PBEsol + transition-state theory with r²SCAN vibrations run on Al2La (Fd-3m), interstitial La (remark: the same calculation in r2SCAN missed its lab check on diffusion in compounds; its lowest form is La on Al's site plus Al interstitial; a lower path may exist) finished: base-10 logarithm of the defect diffusivity in cm²/s at 300 °C = -13.8
ωB97M-V//ωB97X-D3(BJ) run on F-loss channel forming OsO⁻ in DEA to gaseous OsOF (remark: not checked against measurements) finished: thermodynamic threshold (T = 0 K) = 3.44 eV
rev-vdW-DF2//PBE0-D3(BJ) run on the gas-phase reaction Al(N(CH3)2)(CH3)2 → Al(CH3)2 + N(CH3)2 (remark: not checked against measurements) finished: reaction enthalpy ΔrH at T = 298 K = 374.8 kJ/mol
r²SCAN+rVV10 run on silanol-terminated SiO2 (α-cristobalite, (101) face) with 4.9 single ≡Si–OH sites per nm², O atom (in Cl2MoO; bonded to Mo) of the adsorbed product of the step O-MoOCl3* + H → O-MoOCl2* + HCl (earlier: MoOCl4 binds at O-H and loses Cl as HCl), adsorbed at a surface density of 0.61 × 10¹⁴ per cm² (remark: the product may have lower forms) finished: length of the O–Mo bond = 1.66 Å, height z (z = 0 at the top heavy atom of the adsorbate-free surface) = 2.2 Å
HSE06 run on 3C-SiC, N at an interstitial site (N_i), 3C polytype, charge 0, spin 1/2, about C2v symmetry, nucleus: Si with 1 N at 1.70 Å and 3 C at 1.85 to 1.90 Å, 2.52 Å from the atom with the most spin, mean of 2 alike (remark: the isotropic part lacks core polarization) finished: weakest principal silicon-29 hyperfine coupling = -71.1 MHz, ²⁹Si hyperfine parameter A2 (principal values ordered by magnitude) = -71.4 MHz, largest-magnitude principal value of the ²⁹Si hyperfine tensor = -84.9 MHz
DLPNO-CCSD(T)/CBS//B3LYP-D4 plus ωB97M-V/SMD solvation run on breaking of the Si-N bond of the SiN_x model cluster Si(NH2)3-NH2 by the HF/H3O⁺ pair in water, explicit solvation by 3 extra waters, 1 molar etchant in preassociated form, associative channel (remark: this method missed its lab check) finished: ΔG(separated reactants → reactant complex) at 25 °C = -41.4 kJ/mol, ΔG‡(TS1) vs. separated reactants (Si–O formation, 25 °C) = -31.7 kJ/mol, ΔG(INT1, adduct) at 25 °C relative to separated reactants = -77.7 kJ/mol, Gibbs free energy of the second transition state (H transfer) relative to the separated reactants at 25 °C = -60.8 kJ/mol, second-intermediate free energy referenced to the free reactants (adduct, 25 °C) = -103.8 kJ/mol, ΔG‡ of TS3 (step with 2 H transfers) with respect to the separated reactants at 25 °C = -89.5 kJ/mol
HSE06 on r²SCAN geometries run on amorphous In-Zn-O with In:Zn = 1:5, O atom (bonded to 4 Zn; 3.77 Å from the defect) at interstitial H (charge +1; as a hydroxyl; nearest metals Zn at 2.3 Å, Zn at 2.4 Å, Zn at 2.4 Å, Zn at 2.5 Å and Zn at 2.9 Å) (remark: such values missed their lab check; a learned potential made the glass; includes a lasting rearrangement of the glass) finished: ¹⁷O quadrupolar coupling constant C_Q = 3.37 MHz
r²SCAN run on monoclinic HfO2 (P21/c), F on O's site next to a vacancy of O, on the O site with 4 Hf neighbours at a mean 2.20 Å and the O site with 3 Hf neighbours at a mean 2.08 Å, net spin 0 μB at charge +1 and 1 μB at charge 0 (remark: this method missed its lab check) finished: transition level ε(+/0) measured from the VBM = 4.15 eV, transition level ε(+/0) measured down from the CBM = 0.43 eV
rev-vdW-DF2 run on dimerized Si(100) slab (2×1 reconstruction, one terminal H per dimer atom), band of the symmetric C-H stretch of CH3 bonded to N (3 modes per cell) at the reacting site after the step Si-H* + Hf(NEtMe)4 → Si-Hf(NEtMe)3* + HNEtMe, simulation cell of 1.2 nm² (remark: the product may have lower forms) finished: average length of the stretching bonds = 1.109 Å
harmonic transition-state theory on r²SCAN+rVV10//rev-vdW-DF2 run on reaction Ru(acac)* + O* → Ru(CH3C(O)CHC(CH2)O)* + OH* on Ru(10-11), acac: acetylacetonate (remark: the same calculation in rev-vdW-DF2 missed its lab check on barriers; the barrier may be too low, as DFT didn't follow the whole path) finished: base-10 logarithm of the per-site reverse rate constant in s⁻¹ at 300 °C and unit coverages = 2.9
PBEsol run on wurtzite AlN containing 8.33 at.% scandium relative to total cations, film orientation (0001), +1% biaxial strain, Al44Sc4N48 simulation cell, one quasi-random structure (remark: not checked against measurements) finished: √(C33^D/ρ) = 9.91 km s⁻¹
PBEsol run on Al (Fm-3m, cubic), Al-site Re impurity at the edge dislocation (b = 1/2⟨110⟩), b = 1/2⟨110⟩, line direction ⟨112⟩, slip plane (111), defect spacing of 9.8 Å along the line finished: shortest interatomic distance to Re in the bulk crystal = 2.75 Å, Löwdin charge of Re in the bulk = 0.10 e